First-principles data

* InBiBa2S5 (space group Cmc21, orthorhombic), Ba monovacancy, at (0, 0.13, 0.37) on Wyckoff site 4a, growth optimized to form this defect: r2SCAN+rVV10 with HSE06 band edges (remark: further charges may be stable) formation energy with Fermi level in mid gap 1.06 eV
* AgCu7(010) surface (space group Cmmm, orthorhombic), terminated by half a layer of CuAg over 2 Cu: r2SCAN surface energy 1.59 J/m2